Simulation summary

formula  space group  system  theory  remark  result
beta-gallia  C2/m  mercury incorporated on the gallium sublattice (Hg_Ga), charge +1, spin 1, on the Ga site with 6 O at a mean 2.00 Å, about Cs symmetry, nucleus: O with 2 Ga at 1.86 to 1.97 Å and 1 Hg at 2.15 Å, 2.15 Å from the atom with the most spin, mean of 2 alike  HSE  -  ¹⁷O isotropic hyperfine coupling constant -23.0 MHz; electron–nuclear dipolar coupling constant T for ¹⁷O (A∥ = A_iso + 2T) -27.7 MHz; ¹⁷O quadrupolar coupling constant CQ 7.72 MHz; quadrupole asymmetry parameter 0.88; N↑ − N↓ in the atom's Voronoi cell 0.328 electrons; net s-electron spin within the atom's projector augmented-wave sphere 0.008 electrons
C2H5 adsorbed on Mo(110) precovered with 1.8 CH2CHCHCH2 per nm²  -  1.12 nm² cell  rev-vdW-DF2  the layer has a lower arrangement that the search missed  q_ads (Bader) -0.53 e; adsorption-induced work function shift Δφ -0.35 eV; highest-frequency harmonic mode of the adsorbate 3015 cm-1
gaseous Y(vinyl)3  -  name: trivinylyttrium  binary-encounter-Bethe (BEB) theory on Hartree-Fock orbitals with an ωB97M-V threshold  not checked against measurements  electron-impact TICS at 70 eV 19.2 Å²; electron-impact TICS at 100 eV 18.5 Å²; electron-impact TICS at 200 eV 14.4 Å²; electron-impact TICS at 500 eV 8.36 Å²; electron-impact TICS at 1000 eV 5.05 Å²
a-InGaZnO (In:Ga:Zn = 2:1:3)  -  O atom (bonded to 2 In and 2 Zn; 2.52 Å from the defect) at an O vacancy holding one H (charge +1; as H on metal; the missing O was bonded to 4 In; nearest metals In at 2.1 Å, In at 2.2 Å, In at 2.4 Å, In at 2.7 Å and Zn at 3.0 Å)  LAK on r2SCAN geometries  such values missed their lab check; a learned potential made the glass  nuclear quadrupole coupling constant C_Q of ¹⁷O -1.60 MHz
gaseous MnCp(CO)(OH2)  -  name: aqua(carbonyl)(cyclopentadienyl)manganese  PBE0-D3(BJ)//ωB97X-D3(BJ)  a ground state's spin is unsure  electronic energy of the triplet state with respect to the quintet state 0.15 eV
MoP (molybdenum phosphide)  P6̄m2  freestanding nanowire (growth direction [101̄0], diameter 1.66 nm), modeled as a periodic Mo₄₂P₄₂ cell of 84 atoms  r²SCAN  -  broken-bond fraction of the ideal bulk-truncated structure (bulk bonds ≤ 2.94 Å) 15 %; fraction of undercoordinated atoms in the ideal bulk-cut structure 45 %
anatase TiO2  I41/amd  Sc on Ti's site, net spin 0 μB at charge +1 and 1 μB at charge 0  HISS  the same atoms are lower as another defect; the spin is unsure; may be a broken-symmetry spin state; the host itself traps this carrier about as well; this method missed its lab check  donor level (1+/0) above Ev 1.26 eV; donor level (1+/0) below Ec 3.20 eV
α-quartz GeO2  P3121  Mg on Ge's site, in its lowest form at each charge  HSE  not checked against measurements  double acceptor level (1-/2-) above Ev 2.83 eV; shift per unit pressure of the (-1/-2) defect level measured from the valence band edge, ET − EV -4 meV/GPa; rate of change with pressure of EC − ET for the (-1/-2) level 60 meV/GPa
monoclinic zirconium oxide  -  niobium incorporated on the zirconium sublattice adjacent to a fluorine interstitial (Nb_Zr–Fᵢ), charge -2, spin 1, about C1 symmetry, nucleus: O with 2 Zr at 2.01 to 2.03 Å and 1 Nb at 2.10 Å, 2.1 Å from the atom with the most spin  HSE  -  ¹⁷O A-tensor eigenvalue of smallest magnitude 1.33 MHz; ¹⁷O A-tensor eigenvalue of intermediate magnitude 3.11 MHz; ¹⁷O principal hyperfine coupling constant (largest in magnitude) 5.89 MHz; core-polarisation term of the isotropic ¹⁷O HFCC 0.69 MHz
(101) face of α-cristobalite (SiO₂) bearing 4.9 single silanols (≡Si–OH) per square nanometre  -  reaction O-SiH2(SiH3)* + H2O → O-SiH2(OH)* + SiH4 (co-reactant's ligand exchange; following O-H* + Si3H8 → O-SiH2(SiH3)* + SiH4; the grafted Si is bonded to one O of the surface), cell area 1.63 nm²  r2SCAN+rVV10  not checked against measurements  reactant adsorption energy (negative if bound) -0.74 eV; E(separated products) − E(separated reactants) -1.44 eV; E(separated products) − E(separated reactants) at the best site found -1.49 eV; E(adsorbed products before desorption) − E(separated reactants) -1.69 eV; energy required to desorb the gaseous product 0.26 eV
an O vacancy with added H and F near the interface of amorphous HfO2 on amorphous SiO2  -  0.3 Å into the amorphous HfO2 from interface 1  HSE  one site in one model  total spin moment in charge state 0 0.00 Bohr magnetons
clean GaN(101̄0)  -  Al atom (bonded to 2 C, and to N of the surface) of intact adsorbed AlMe3, surface coverage 1.01 nm⁻²  PBEsol ΔSCF on r2SCAN+rVV10 geometries  its lab check passed, but had no case like this; partly dissociated, with a bond stretched by over 18%; its calibration, in a metal, may not carry over; at best metastable, as a reacted form is lower  Al 2p3/2 binding energy (referenced to the vacuum level of the adsorbate-free surface, calibrated to one measured line) 78.46 eV
wurtzite aluminum nitride  P6₃mc  scandium incorporated on the aluminum sublattice adjacent to a vacancy on the nitrogen sublattice (Sc_Al–V_N), charge -1, spin 1, about Cs symmetry, nucleus: Al with 4 N at 1.86 to 1.93 Å, 3.05 Å from the atom with the most spin  HSE  -  ²⁷Al nuclear quadrupole coupling constant (NQCC) 3.69 MHz; quadrupole asymmetry parameter 0.78; N↑ − N↓ in the atom's Voronoi cell 0.048 electrons; net s-electron spin within the atom's projector augmented-wave sphere -0.001 electrons; integrated p spin density inside the atomic PAW sphere 0.002 electrons; integrated d spin density inside the atomic PAW sphere 0.006 electrons
MgCp2 adsorbed on bare In0.5Ga0.5As(110)  -  0.69 intact molecules per nm²  rev-vdW-DF2//r2SCAN+rVV10  the same calculation in r2SCAN+rVV10 missed its lab check; partly dissociated, with a bond stretched by over 18%; the alloy is an ordered stand-in  Ead (negative values indicate attraction to the surface) -0.81 eV
amorphous In-Ga-O with In:Ga = 1:5  -  O atom (neighbours Ga at 1.85 Å (which has 4 O), Ga at 1.87 Å (5 O), Ga at 1.93 Å (5 O)), pristine structure from quench run 3  r²SCAN  not checked against measurements; a learned potential made the glass  ΔEB(O 1s, initial state) with respect to the pristine-film O average -0.02 eV
interstitial hydrogen near the interface between HfO₂ and Ge(001)  -  3.8 Å into the amorphous HfO2 from interface 1, the upper (001) face of Ge against HfO2, bonded to 1 O at charge +1, bonded to 3 Hf at charge -1  HSE  one site in one model; shallow levels aren't counted; includes a wider rearrangement of the stack; its depth differs with its charge  stable charge state throughout the Ge band gap 1 e
amorphous In-Zn-O with In:Zn = 5:1  -  In atom (bonded to 5 O; to 6 O without the defect; 2.15 Å from the defect) at an O vacancy (charge 0; the missing O was bonded to 3 In and 1 Zn; nearest metals In at 2.0 Å, In at 2.2 Å, In at 2.5 Å, Zn at 3.3 Å and In at 3.5 Å)  HSE06 on r2SCAN geometries  such values missed their lab check, which had only other elements; a learned potential made the glass; it may ionize in a larger cell  ¹¹⁵In quadrupolar coupling constant C_Q -234 MHz
a-InGaZnO (In:Ga:Zn = 3:2:1)  -  In atom (with a share of the trapped electrons; neighbours O at 2.09, 2.10, 2.22 and 2.22 Å; nearest metal Ga at 2.70 Å; 3.15 Å from the defect) at interstitial H (charge -1; as a hydroxyl; nearest metals Ga at 2.3 Å, In at 2.3 Å, In at 2.6 Å, In at 2.9 Å and Ga at 2.9 Å)  HSE06 on r2SCAN geometries  such values missed their lab check, which had only other elements; a learned potential made the glass; it may ionize in a larger cell; metals trap two of the electrons, and in HSE06 such forms are almost never as stable as charge +1  ¹¹⁵In quadrupolar coupling constant C_Q 259 MHz; η (EFG) 0.41
p(2×2)-reconstructed Si(100) (initially bare, buckled dimers) after an uptake of 13.5 F atoms nm⁻²  -  one impact of a neutral 5 eV Cl atom, incident normal to the surface, aimed at a point 0.1 Å from the highest Si atom, on a line 1.30 Å from F 0.8 Å above the top and 1.50 Å from F 0.6 Å above the top, slab at 0 K, depths below the host's highest atom, with negative values above it  r2SCAN molecular dynamics  one trajectory, not a mean  projectile KE after 116.3 fs 0.40 eV; projectile KE after 158.7 fs 0.23 eV; projectile KE after 201.5 fs 0.34 eV; projectile KE after 242.1 fs 0.34 eV
an O vacancy with added S near the interface of amorphous HfO2 on amorphous In3GaZn2O8  -  0.5 Å into the amorphous In3GaZn2O8 from interface 1  HSE  one site in one model; a lower structure may be missing; includes a wider rearrangement of the stack; not checked against measurements  ΔEr of passivation with orthorhombic S₈ as source (ΔEr < 0 exothermic), EF = midgap of a-In₃GaZn₂O₈ -1.95 eV; energy of the passivation reaction with H₂S that releases H₂ (negative = exothermic), EF at midgap of amorphous In₃GaZn₂O₈ -1.52 eV
the gas-phase ion-pair formation e⁻ + Mn(OH)(hfac) → Mn(hfac)⁺ + OH⁻ + e⁻  -  hfac: hexafluoroacetylacetonato  PBE0-D3(BJ)//ωB97X-D3(BJ)  not checked against measurements  thermodynamic threshold (T = 0 K) 9.71 eV
surface step Mo(N(CH₃)₂)2(a) → Mo(N(CH₃)₂)(a) + N(CH₃)₂(a) over the Si-terminated (110) surface of Mo₅Si₃  -  -  harmonic transition-state theory on optB88-vdW//rev-vdW-DF2  the same calculation in rev-vdW-DF2 missed its lab check on barriers  log10 of the forward rate constant in s⁻¹ at 200 °C 8.7; log10 of the forward rate constant in s⁻¹ at 300 °C 9.6; log10 of the forward rate constant in s⁻¹ at 400 °C 10.2; log10 kb (s⁻¹ per site, unit coverages) at 300 °C 5.0
amorphous In-Ga-O with In:Ga = 3:1  -  Ga atom (neighbours O at 1.82, 1.86 and 1.87 Å; H at 1.55 Å; nearest metal Ga at 3.03 Å; 1.55 Å from the defect) at an O vacancy holding two H (charge 0; as two H on metals; the missing O was bonded to 2 In and 2 Ga; nearest metals Ga at 1.8 Å, In at 2.3 Å, Ga at 2.5 Å, In at 2.6 Å and Ga at 3.5 Å)  r2SCAN ΔSCF  not checked against measurements; a learned potential made the glass  Ga 2p XPS binding energy shift vs. the mean over Ga atoms in the defect-free film -0.13 eV
CH₂OH on Ir(211) precovered with C5HF6O2 (hfac) at 1.6 per nm²  -  1.82 nm² cell, hfac: hexafluoroacetylacetonate  rev-vdW-DF2  -  q_ads (Bader) -0.04 e; adsorption-induced work function shift Δφ -0.36 eV; highest-frequency harmonic mode of the adsorbate 3607 cm-1
θ-aluminium oxide  -  hafnium incorporated on the aluminum sublattice adjacent to a hydrogen interstitial (Hf_Al–Hᵢ), charge +1, spin 1/2, on the Al site with 6 O at a mean 1.93 Å, about Cs symmetry, nucleus: Al with 6 O at 1.82 to 2.02 Å, 4.09 Å from the atom with the most spin, mean of 2 alike  HSE  this charge is never the stable one; the isotropic part lacks core polarization  ²⁷Al principal hyperfine constant Aii (smallest in magnitude) 42.0 MHz; ²⁷Al principal hyperfine constant Aii (middle in magnitude) 42.1 MHz; largest-magnitude principal value of the ²⁷Al hyperfine tensor 47.6 MHz
a-InGaZnO (In:Ga:Zn = 1:4:1)  -  Ga atom (bonded to 4 O; 2.98 Å from the defect) at interstitial H (charge -1; as H on metal; nearest metals In at 1.9 Å, In at 2.1 Å, Ga at 2.8 Å, In at 3.0 Å and Ga at 3.0 Å)  r²SCAN  not checked against measurements; a learned potential made the glass; usually not the lowest form at this charge; without the cell's charged background, about 0.2 eV higher per unit of positive charge; with the core hole its sign may differ  ΔEB(Ga 1s, initial state) with respect to the pristine-film Ga average -0.27 eV; initial-state gallium 1s core-electron binding energy minus that of the same atom without the defect -0.07 eV
IrF₆ on Al/Ir-terminated IrAl(110) with 7.8 preadsorbed H atoms/nm²  -  supercell area of 1.02 nm²  optB88-vdW//rev-vdW-DF2  the same calculation in rev-vdW-DF2 missed its lab check on clean surfaces; the layer rearranges into a higher form than its reference, and a lower one may exist; an adsorbed state may be short-lived  adsorption energy, with more negative values meaning stronger binding -4.69 eV
B4 zinc(II) oxide  -  nitrogen incorporated on the oxygen sublattice adjacent to a lithium interstitial (N_O–Liᵢ), minimum-energy configuration at every charge state  HSE  not checked against measurements  change in defect formation energy at -1.5% volumetric strain under hydrostatic deformation, charge state +1, Fermi level at the VBM 100 meV; change in defect formation energy at +1.5% volumetric strain under hydrostatic deformation, charge state +1, Fermi level at the VBM -103 meV; ΔE_form (-2% biaxial strain, (001) plane, q = +1, EF at VBM) 148 meV; ΔE_form (+2% biaxial strain, (001) plane, q = +1, EF at VBM) -232 meV; formation enthalpy change of the defect in charge state +1 with uniaxial loading along [100] to -1% strain, preferred orientation, Fermi energy at the valence-band edge 48 meV; formation enthalpy change of the defect in charge state +1 with uniaxial loading along [100] to +1% strain, preferred orientation, Fermi energy at the valence-band edge -18 meV
dissociation of adsorbed SiH₃CH₃ into adsorbed SiH₂CH₃ and H on the F-covered, Si-terminated Mo₃Si(110) surface (17.7 F nm⁻²)  -  supercell area of 1.35 nm²  harmonic transition-state theory on optB88-vdW//rev-vdW-DF2  the same calculation in rev-vdW-DF2 missed its lab check on clean surfaces' barriers; the surface itself rearranges; the layer rearranges into a higher form than its reference, and a lower one may exist; an adsorbed state may be short-lived  log10 kb (s⁻¹ per site, unit coverages) at 300 °C 2.8
bare GaP(110)  -  reaction Te (adatom) + P (top layer) → Te (top layer) + P (adatom) (an adatom's exchange into the top layer), 1.25 nm² supercell  RPBE//r2SCAN+rVV10  not checked against measurements  reaction energy (negative = exothermic) 0.46 eV
an O vacancy with added 2 F near the interface of amorphous SiO2 on amorphous InGaZnO4  -  1.2 Å into the amorphous InGaZnO4 from interface 2  HSE  one site in one model; includes a wider rearrangement of the stack; a lower structure may be missing; not checked against measurements  binding energy of 2 F atoms relative to separate interstitials 5.1 Å into amorphous InGaZnO₄ (positive if bound), Fermi level at the amorphous InGaZnO₄ valence-band edge 3.25 eV; binding energy relative to 2 separated F interstitials 5.1 Å deep in amorphous InGaZnO₄ (positive for binding), with the Fermi level at the a-InGaZnO₄ midgap 3.25 eV
amorphous Ga-Zn oxide (Ga:Zn = 1:5)  -  O atom (neighbours Zn at 1.98 Å (which has 4 O), Zn at 2.00 Å (4 O), Zn at 2.03 Å (4 O), Zn at 2.04 Å (4 O)), defect-free, quenched sample 4  HSE06 ΔSCF on r2SCAN geometries  not checked against measurements; a learned potential made the glass  O 1s XPS binding energy shift vs. the mean over O atoms in the defect-free film 0.18 eV